DFT results

[RPBE//rev-vdW-DF2] CHCHCCH(O)CH2CH2CCH on Rh(100) (remark: the same calculation in rev-vdW-DF2 missed its lab check): formation energy (against CH4(g), H2O(g) and H2(g)) = 9.72 eV
[HSE06] C_Hf point defect close to the interface of amorphous HfO2 on amorphous SiO2, 0.1 Å into the amorphous SiO2 from interface 2, at a site bonded to 7 O, Fermi level at the VBM of amorphous HfO2, against graphite and hcp Hf (remark: one site in one model; includes a wider rearrangement of the stack; not converged with the cell's size; its depth differs with its charge; a hybrid's energy for a metal is a doubtful reference; not checked against measurements): formation energy (charge +2) = 5.54 eV
[r2SCAN+rVV10//rev-vdW-DF2] CHCHCC on Al-terminated Ni2Al3(10-11) (remark: the same calculation in rev-vdW-DF2 missed its lab check): formation energy (against CH4(g) and H2(g)) = 5.34 eV
[r2SCAN] N_O point defect close to the interface of amorphous Al2O3 on amorphous InGaZnO4, 0.6 Å into the amorphous InGaZnO4 from interface 2, at a site bonded to 1 Al + 1 Ga + 1 In, Fermi level at the VBM of amorphous InGaZnO4, against N2 molecules and O2 molecules (remark: one site in one model; not checked against measurements): formation energy (charge 0) = 4.71 eV, formation energy (charge -1) = 6.23 eV
[r2SCAN+rVV10//rev-vdW-DF2] Al(iPr-amd)(CH3) adsorbed on Al/Cu-terminated η2-CuAl(001) (axes b < c < a), iPr-amd: N,N'-diisopropylacetamidinate (remark: the same calculation in rev-vdW-DF2 missed its lab check): formation energy (against Al(s), CH4(g), NH3(g) and H2(g)) = 5.30 eV
[r2SCAN+rVV10//rev-vdW-DF2] Me-amd adsorbed on Ru(10-15) precovered with 17.7 Si per nm², 1.35 nm² cell, Me-amd: N,N'-dimethylacetamidinate (remark: the same calculation in rev-vdW-DF2 missed its lab check on clean surfaces; the surface itself rearranges; the layer rearranges into a lower form than its reference; the layer is metastable): formation energy (against CH4(g), NH3(g) and H2(g)) = 2.45 eV, change in adsorption energy from the clean surface (positive if weaker) = 0.22 eV
[optB88-vdW//rev-vdW-DF2] CHOH(ads) on Mo(321) precovered with cyclopentadienyl (Cp) groups at 2.4 per nm², 1.67 nm² cell (remark: the same calculation in rev-vdW-DF2 missed its lab check on clean surfaces; the layer has a lower arrangement that the search missed): formation energy (against CH4(g), H2O(g) and H2(g)) = 0.88 eV
[r2SCAN+rVV10//rev-vdW-DF2] HCO adsorbed on the (111) surface of iridium precovered with 1.9 hfac per nm², 1.61 nm² cell, hfac: hexafluoroacetylacetonate (remark: the same calculation in rev-vdW-DF2 missed its lab check on clean surfaces): formation energy (against CH4(g), H2O(g) and H2(g)) = 1.25 eV
[r2SCAN] Si_C near the nitrided SiO2/4H-SiC(11-20) interface, 3.8 Å into the 4H-SiC from interface 2, at a site bonded to 4 Si, Fermi level at the VBM of 4H-SiC, against Si and graphite (remark: one site in one model; not checked against measurements): formation energy (charge +2) = 4.53 eV, formation energy (charge +1) = 4.19 eV, formation energy (charge 0) = 4.35 eV
[HISS] O-vacancy defect near the interface of an amorphous ZrO2 film on amorphous SiO2, 0.6 Å into the amorphous ZrO2 from interface 2, at a site bonded to 1 Si + 2 Zr, Fermi level at the VBM of amorphous ZrO2, against O2 molecules (remark: one site in one model; includes a wider rearrangement of the stack; not checked against measurements): formation energy (charge 0) = 6.55 eV, formation energy (charge -2) = 17.67 eV
[RPBE//rev-vdW-DF2] SiH3SiHSiH3 on N(CH3)2-covered, Si-terminated NbSi2(10-12) (N(CH3)2 coverage 3.9 nm⁻²), 1.53 nm² cell (remark: the same calculation in rev-vdW-DF2 missed its lab check on clean surfaces; the surface itself rearranges; the layer rearranges into a higher form than its reference, and a lower one may exist; an adsorbed state may be short-lived): formation energy (against SiH4(g) and H2(g)) = 0.80 eV, change in adsorption energy from the clean surface (positive if weaker) = 1.35 eV
[HISS] In on As's site near the interface of HfO2 on In-terminated InAs(001), 5.0 Å into the InAs from interface 2, the lower cation-terminated (001) face of InAs against HfO2, at a site bonded to 4 In, Fermi level at the VBM of InAs, against tetragonal In and grey As (remark: one site in one model; a hybrid's energy for a metal is a doubtful reference; not checked against measurements): formation energy (charge +2) = 2.40 eV, formation energy (charge +1) = 2.39 eV, formation energy (charge 0) = 2.66 eV, formation energy (charge -1) = 3.21 eV, formation energy (charge -2) = 4.12 eV
[HSE06] interstitial H near the interface of SiO2 on the polar faces of Al0.25Ga0.75N, 3.6 Å into the amorphous SiO2 from interface 2, the N face, (000-1), of Al0.25Ga0.75N against SiO2, bonded to 1 O at charge +1, bonded to 1 Ga at charge -1, Fermi level at the VBM of Al0.25Ga0.75N, against H2 molecules (remark: one site in one model; includes a wider rearrangement of the stack; not checked against measurements): formation energy (charge -1) = 3.62 eV
[HISS] In on Al's site near the interface of Al2O3 on As-terminated In0.5Ga0.5As(001), 5.1 Å into the amorphous Al2O3 from interface 1, the upper As-terminated (001) face of In0.5Ga0.5As against Al2O3, at a site bonded to 5 O, Fermi level at the VBM of In0.5Ga0.5As, against tetragonal In and fcc Al (remark: one site in one model; includes a wider rearrangement of the stack; a hybrid's energy for a metal is a doubtful reference; not checked against measurements): formation energy (charge -1) = 5.84 eV
[r2SCAN] interstitial N near the interface of SiO2 on Si3N4, 3.1 Å into the amorphous Si3N4 from interface 1, bonded to 1 N + 2 Si at charge +1, bonded to 3 Si at charge -3, Fermi level at the VBM of amorphous Si3N4, against N2 molecules (remark: one site in one model; not checked against measurements): formation energy (charge +1) = 1.21 eV, formation energy (charge 0) = 1.46 eV, formation energy (charge -1) = 2.36 eV, formation energy (charge -2) = 4.82 eV, formation energy (charge -3) = 7.36 eV
[optB88-vdW//rev-vdW-DF2] cyclo[CCHCHCHCHCH] adsorbed on Ru/Si-terminated CsCl-type RuSi(110) precovered with 14.4 Si per nm², 0.97 nm² cell (remark: the same calculation in rev-vdW-DF2 missed its lab check on clean surfaces; the surface itself rearranges): formation energy (against CH4(g) and H2(g)) = 5.85 eV, change in adsorption energy from the clean surface (positive if weaker) = -0.32 eV
[RPBE//rev-vdW-DF2] adsorbed atomic H on Al/Sc-terminated, (111)-oriented Al3Sc predosed with Sc to a coverage of 10.3 × 10¹⁴ adatoms/cm², 1.16 nm² cell (remark: the same calculation in rev-vdW-DF2 missed its lab check on clean surfaces; the program warned about an electronic state): formation energy (against H2(g)) = -0.89 eV, change in adsorption energy from the clean surface (positive if weaker) = -0.59 eV
[r2SCAN] near-interface Ga vacancy, SiO2 on the polar faces of GaN, 5.9 Å into the GaN from interface 1, the Ga face, (0001), of GaN against SiO2, at a site bonded to 4 N, Fermi level at the VBM of GaN, against α-Ga (remark: one site in one model; a broken-symmetry spin state; not checked against measurements): formation energy (charge +1) = 7.36 eV
[DD-PBE0] Cl interstitial in amorphous In-Ga-Zn-O (In:Ga:Zn = 2:3:1), mean over sites, Fermi level at the conduction band minimum, against ½Cl2 (remark: a learned potential made the glass; not checked against measurements): formation energy (charge -1) = -1.18 eV
[rev-vdW-DF2] CH3O on Al-terminated NiAl(100) (remark: this method missed its lab check): formation energy (against CH4(g), H2O(g) and H2(g)) = -0.83 eV
[rev-vdW-DF2] atomic O adsorbed on Al/Cu-terminated θ-CuAl2(101) (remark: this method missed its lab check): formation energy (against H2O(g) and H2(g)) = -1.66 eV
[r2SCAN] silicon vacancy near the interface between SiO2 and Si0.5Ge0.5(001) strained to the Si lattice, 0.9 Å into the Si0.5Ge0.5 from interface 1, at a site bonded to 1 Ge + 2 O + 1 Si, Fermi level at the VBM of Si0.5Ge0.5, against Si (remark: one site in one model; the defect moves or rebonds away from this site; not checked against measurements): formation energy (charge -1) = 1.06 eV
[optB88-vdW//rev-vdW-DF2] Al(CH3)2_ad on the RhAl(110) facet terminated by both Al and Rh and already bearing PF3 at a surface density of 3.0 nm⁻², 1.01 nm² cell (remark: the same calculation in rev-vdW-DF2 missed its lab check on clean surfaces): formation energy (against Al(s), CH4(g) and H2(g)) = -0.28 eV, change in adsorption energy from the clean surface (positive if weaker) = -0.08 eV
[r2SCAN] P vacancy near the interface of HfO2 on InP(001) with In surface termination, 4.9 Å into the InP from interface 2, the lower cation-terminated (001) face of InP against HfO2, at a site bonded to 4 In, Fermi level at the VBM of InP, against black P (remark: one site in one model; not checked against measurements): formation energy (charge +1) = 2.19 eV, formation energy (charge 0) = 2.90 eV, formation energy (charge -1) = 3.36 eV, formation energy (charge -2) = 4.71 eV